First-principles data

[DLPNO-CCSD(T)/CBS//B3LYP-D4 plus ωB97M-V/SMD solvation] aq. reaction producing GeH2(OH)2 + SiH4 from H2O + GeH2(OH)(SiH3), purely implicit solvation in pure water, undissociated molecules at 1 M (remark: checked against only a few measurements): Gibbs free energy change for the reaction at 25 °C = -31.3 kJ mol⁻¹
[ωB97M-V/SMD//B3LYP-D4] aq. reaction producing CH3COOH + GeH2(OH)(GeH3) from CH3C(O)OOH + GeH3(GeH3), purely implicit solvation in pure water, undissociated molecules at 1 M (remark: checked against only a few measurements): Gibbs free energy change for the reaction at 25 °C = -356.8 kJ mol⁻¹, electronic reaction energy = -364.6 kJ mol⁻¹
[DLPNO-CCSD(T)/CBS//B3LYP-D4 plus ωB97M-V/SMD solvation] conversion of Si(OH)3(CH3) and H3PO4 to Si(OH)2(CH3)(OP(O)(OH)2) and H2O in aqueous medium, purely implicit solvation in pure water, undissociated molecules at 1 M (remark: checked against only a few measurements): Gibbs free energy change for the reaction at 25 °C = -1.1 kJ mol⁻¹
[DLPNO-CCSD(T)/CBS//B3LYP-D4 plus ωB97M-V/SMD solvation] aq. reaction producing H2O + GeH2F(OGeH3) from H2O2 + GeH2F(GeH3), purely implicit solvation in pure water, undissociated molecules at 1 M (remark: checked against only a few measurements): Gibbs free energy change for the reaction at 25 °C = -374.8 kJ mol⁻¹
[PBE0-D3(BJ)/SMD//B3LYP-D4] the aqueous reaction HCl + Al(OH)2(OAlF(OH)(H2O))(H2O) → AlFCl(OH)(H2O) + Al(OH)3(H2O), undissociated molecules at 1 mol/L in pure water, no explicit solvent (remark: checked against only a few measurements): Gibbs free energy change for the reaction at 25 °C = 4.4 kJ mol⁻¹
[r2SCAN-D4/SMD//B3LYP-D4] the aqueous reaction NH3 + SiH2(SiH3)2 → SiH(NH2)(SiH3)2 + H2, undissociated molecules at 1 mol/L in pure water, no explicit solvent (remark: checked against only a few measurements): Gibbs free energy change for the reaction at 25 °C = -6.9 kJ mol⁻¹
[LC-ωPBE-D3(BJ)/SMD//B3LYP-D4] the aqueous reaction SiF3(NHSiH3) + H3PO4 → SiH3(NH2) + SiF3(OP(O)(OH)2), undissociated molecules at 1 mol/L in pure water, no explicit solvent (remark: checked against only a few measurements): Gibbs free energy change for the reaction at 25 °C = -3.5 kJ mol⁻¹
[ωB97M-V/SMD//B3LYP-D4] aqueous-phase reaction of Al(OH)2(OAlF2(H2O))(H2O) with HF to give AlF3(H2O) and Al(OH)3(H2O), purely implicit solvation in pure water, undissociated molecules at 1 M (remark: checked against only a few measurements; the continuum hydrates HF too weakly): Gibbs free energy change for the reaction at 25 °C = -16.5 kJ mol⁻¹, electronic reaction energy = 0.8 kJ mol⁻¹
[ωB97M-V/SMD//B3LYP-D4] aqueous reaction H2O2 + H15FOSi10 (SMILES O[Si]1(F)[SiH]2[SiH2][SiH]3[SiH2][SiH]([SiH2]2)[SiH2][SiH]1[SiH2]3) → H2O + H15FO2Si10 (SMILES O[Si]1(F)O[SiH]2[SiH2][SiH]3[SiH2][SiH]([SiH2]2)[SiH2][SiH]1[SiH2]3), purely implicit solvation in pure water, undissociated molecules at 1 M (remark: checked against only a few measurements): Gibbs free energy change for the reaction at 25 °C = -516.9 kJ mol⁻¹, electronic reaction energy = -532.4 kJ mol⁻¹
[DLPNO-CCSD(T)/CBS//B3LYP-D4 plus ωB97M-V/SMD solvation] the aqueous reaction CH3C(O)OOH + GeHF(SiH3)2 → CH3COOH + GeHF(SiH3)(OSiH3), undissociated molecules at 1 mol/L in pure water, no explicit solvent (remark: checked against only a few measurements): Gibbs free energy change for the reaction at 25 °C = -452.4 kJ mol⁻¹
[PBE0-D3(BJ)/SMD//B3LYP-D4] conversion of H3PO4 and SiH(SiH3)3 to P(O)(OH)2(OSiH(SiH3)2) and SiH4 in aqueous medium, purely implicit solvation in pure water, undissociated molecules at 1 M (remark: checked against only a few measurements): Gibbs free energy change for the reaction at 25 °C = -37.0 kJ mol⁻¹
[ωB97M-V/SMD//B3LYP-D4] the aqueous reaction HCl + In(OH)2(OInF2(H2O))(H2O) → InF2Cl(H2O) + In(OH)3(H2O), undissociated molecules at 1 mol/L in pure water, no explicit solvent (remark: checked against only a few measurements): Gibbs free energy change for the reaction at 25 °C = -41.2 kJ mol⁻¹, electronic reaction energy = -28.7 kJ mol⁻¹
[PBE0-D3(BJ)/SMD//B3LYP-D4] aq. reaction producing SiCl(OH)2(GeH3) + GeH3Cl from Cl2 + Si(OH)2(GeH3)2, purely implicit solvation in pure water, undissociated molecules at 1 M (remark: checked against only a few measurements): Gibbs free energy change for the reaction at 25 °C = -352.4 kJ mol⁻¹
[r2SCAN-D4/SMD//B3LYP-D4] aqueous-phase reaction of In(OH)2(OGa(OH)2(H2O))(H2O) with HCl to give GaCl(OH)2(H2O) and In(OH)3(H2O), purely implicit solvation in pure water, undissociated molecules at 1 M (remark: checked against only a few measurements): Gibbs free energy change for the reaction at 25 °C = -25.4 kJ mol⁻¹
[ωB97M-V/C-PCM//B3LYP-D4] the aqueous reaction Si(OH)2(CH3)2 + H3PO4 → Si(OH)(CH3)2(OP(O)(OH)2) + H2O, undissociated molecules at 1 mol/L in pure water, no explicit solvent (remark: checked against only a few measurements): Gibbs free energy change for the reaction at 25 °C = -2.9 kJ mol⁻¹
[ωB97M-V/SMD//B3LYP-D4] the aqueous reaction HF + Si(OH)3(CH2OH) → CH3OH + SiF(OH)3, undissociated molecules at 1 mol/L in pure water, no explicit solvent (remark: checked against only a few measurements; the continuum hydrates HF too weakly): Gibbs free energy change for the reaction at 25 °C = -152.4 kJ mol⁻¹, electronic reaction energy = -148.8 kJ mol⁻¹
[PBE0-D3(BJ)/SMD//B3LYP-D4] aq. reaction producing SiH(OH)(GeH3)(SiH3) + SiH4 from H2O + SiH(GeH3)(SiH3)2, purely implicit solvation in pure water, undissociated molecules at 1 M (remark: checked against only a few measurements): Gibbs free energy change for the reaction at 25 °C = -40.5 kJ mol⁻¹
[PBE0-D3(BJ)/SMD//B3LYP-D4] aq. reaction producing SiF3(NHSiH3) + SiH3(NH2) from HF + SiF2(NHSiH3)2, purely implicit solvation in pure water, undissociated molecules at 1 M (remark: checked against only a few measurements; the continuum hydrates HF too weakly): Gibbs free energy change for the reaction at 25 °C = -50.3 kJ mol⁻¹
[ωB97M-V/SMD//B3LYP-D4] the aqueous reaction HF + SiH(GeH3)2(SiH3) → SiF(GeH3)2(SiH3) + H2, undissociated molecules at 1 mol/L in pure water, no explicit solvent (remark: checked against only a few measurements; the continuum hydrates HF too weakly): Gibbs free energy change for the reaction at 25 °C = -69.4 kJ mol⁻¹, electronic reaction energy = -64.4 kJ mol⁻¹
[DLPNO-CCSD(T)/CBS//B3LYP-D4 plus ωB97M-V/SMD solvation] aq. reaction producing BH2(NH2) + SiF(OH)3 from Si(OH)3(NHBH2) + HF, purely implicit solvation in pure water, undissociated molecules at 1 M (remark: ωB97M-V favors borates' fluorination far too much, to judge by measurements; the continuum hydrates HF too weakly): Gibbs free energy change for the reaction at 25 °C = -91.1 kJ mol⁻¹
[ωB97M-V/C-PCM//B3LYP-D4] aqueous-phase reaction between H2O2 and Ti(OH)3(OTi(OH)3) producing Ti(OH)3(OOH) and Ti(OH)4, purely implicit solvation in pure water, undissociated molecules at 1 M (remark: checked against only a few measurements): Gibbs free energy change for the reaction at 25 °C = 8.1 kJ mol⁻¹
[DLPNO-CCSD(T)/CBS//B3LYP-D4 plus ωB97M-V/SMD solvation] aq. reaction producing HCl + SiF(OH)3 from HF + SiCl(OH)3, purely implicit solvation in pure water, undissociated molecules at 1 M (remark: checked against only a few measurements; the continuum hydrates HF too weakly): Gibbs free energy change for the reaction at 25 °C = -45.4 kJ mol⁻¹
[r2SCAN-D4/SMD//B3LYP-D4] the aqueous reaction SiF3(CH3) + H2O → CH4 + SiF3(OH), undissociated molecules at 1 mol/L in pure water, no explicit solvent (remark: checked against only a few measurements): Gibbs free energy change for the reaction at 25 °C = -86.6 kJ mol⁻¹
[DLPNO-CCSD(T)/CBS//B3LYP-D4 plus ωB97M-V/SMD solvation] aqueous-phase reaction between HF and Hf(OH)3(OAl(OH)2(H2O)) producing Al(OH)3(H2O) and HfF(OH)3, purely implicit solvation in pure water, undissociated molecules at 1 M (remark: checked against only a few measurements; the continuum hydrates HF too weakly): Gibbs free energy change for the reaction at 25 °C = -36.8 kJ mol⁻¹